Computed values

formula  functional  density of states within about 0.4 eV of the Fermi energy [states/eV per atom]
hcp gold  optB88-vdW  0.324